* Mo2CoAl9 (P1), neutral point defect V_Al (site 1 of 5), 36-atom cell: r²SCAN average displacement of first-nearest-neighbor atoms away from the defect site -0.110 Å, greatest distance moved by any host atom 0.833 Å
* Zr4ZnIn (C2/m): HISS theoretical E_g 0.0 eV
* Tl3GaS4 (I422): r²SCAN CBM effective mass 0.30 m₀
* Sc2Se (P6_3/mmc): r2SCAN+rVV10 N(E) within ~0.4 eV of E_F 1.269 states/eV per atom
* Ca2LaIr (Pnma), (010) surface, 14.4 Å film: r2SCAN+SOC surface energy per unit area 0.6 J m⁻²
* YFeIrSi2 (I-4m2), (100) surface, 4.0 Å film: r²SCAN ⟨d_NN⟩ 2.454 Å, vertical distance between the film's topmost and bottommost nuclei 3.344 Å, minimum atomic pair distance r_min 2.350 Å
* Sr2PbGe2 (Cmmm), neutral point defect Ge_Pb, 30-atom cell: r2SCAN+rVV10 N(E) within ~0.4 eV of E_F 0.348 states/eV per atom
* CuZn (R-3m), point defect Hf_Zn, under +1.5% of biaxial strain in the (111) plane, 1 in 16: PBEsol N(E) within ~0.4 eV of E_F 0.339 states/eV per atom
* InSnSe3 (P-31m), sheet, 1 layer: r2SCAN+D3(BJ) cleavage energy E_cl 0.3 J m⁻²
* Ag3SeF2 (Immm): r²SCAN lattice parameter a 3.445 Å, unit cell dimension b 5.237 Å, c lattice constant 11.15 Å, density 7.276 g/cm3, ⟨d_NN⟩ 2.415 Å, minimum atomic pair distance r_min 2.313 Å
* Y4ZnN3 (P63/mmc), neutral Y vacancy (6-fold site), 48-atom cell, from the pure elements: BEEF-vdW (remark: doubtful: it includes the strain energy of another functional's geometry) energy of formation 4.2 eV
* CaS2C2O6F6 (R-3), sheet, 2 layers: r2SCAN+D3(BJ) theoretical E_g 7.4 eV
* Cu6Zn6In (C2/m), neutral point defect In_Cu (site 2 of 2), 26-atom cell, from the pure elements: r2SCAN+SOC (remark: doubtful: it includes the strain energy of another functional's geometry) energy of formation 1.3 eV
* RbScS2 (R-3m), (11-20) surface, 11.4 Å film: HISS IP 5.2 eV
* Cu5SbAs2Se8 (P1), far pair: HSE06 (remark: doubtful: it includes the strain energy of another functional's geometry) pair interaction energy (negative = attractive) -1.177 eV
* SrRuNiO6 (P312), (11-20) surface, 10.0 Å film: LDA (remark: doubtful) theoretical E_g 0.0 eV
* RhPtPdSn (Pmmm), neutral point defect V_Pt, 32-atom cell: N12 N(E) within ~0.4 eV of E_F 0.829 states/eV per atom
* scheelite HfGeO4, (101) surface, 4.4 Å film: r²SCAN surface energy per unit area 1.3 J m⁻²
* HfZrN2 (P-6m2), neutral point defect V_Zr, 48-atom cell, from the pure elements: PBEsol energy of formation 4.4 eV
* Ga2AlAs3 (C2), point defect Ge_As (site 2 of 3), 1 in 24: r²SCAN lattice parameter a 12.69 Å, unit cell dimension b 5.681 Å, c lattice constant 8.005 Å, ⟨d⟩ from the doped site to its 4 NNs 2.423 Å, relative change in volume per atom 0.119 %
* VMoMnFeAl (R3m), point defect Ga_Al, 1 in 7: optB88-vdW N(E) within ~0.4 eV of E_F 0.671 states/eV per atom
* ZrNbSi (Pnma): MS-PBEl (remark: doubtful: it includes the strain energy of another functional's geometry) formation energy from the elements -0.7 eV atom⁻¹
* CsMnBr3 (P6_3/mmc): HSE06 (remark: not the ground state) theoretical E_g 3.9 eV
* Hf2VN3 (P-3m1): PBEsol (remark: doubtful) N(E) within ~0.4 eV of E_F 0.536 states/eV per atom
* KAg2VO4 (I-42m): PET-MAD-S 1.6+D3(BJ) (machine-learned potential) (remark: doubtful: it relaxed to a cell whose proportions differ from the given one's by over 8%) mean atomic volume 15 Å³ per atom
* BaSrBi4O8 (Cm): LDA (remark: doubtful: it includes the strain energy of another functional's geometry) energy of mixing ΔE_mix (reference states: SrBi2O4 and BaBi2O4, both in space group C2/m) 3.704 meV per atom
* ZrNb2MoS8 (Pmm2): rVV10 formation energy from the elements -1.2 eV atom⁻¹
* Na5Li3 (Im-3m): PBEsol bulk modulus B_0 9 GPa
* Mg2RuIn (P6_3/mmc): r²SCAN lattice parameter a 4.619 Å, c lattice constant 8.358 Å
* ScTlGeCl6 (P312): r²SCAN (remark: doubtful) CBM effective mass 3.79 m₀
* MgLa2SnO6 (R-3): MACE-MPA-0 (machine-learned potential) formation energy from the elements -2.9 eV atom⁻¹
* CuInSnTe2Se2 (P1): PBEsol formation energy from the elements -0.3 eV atom⁻¹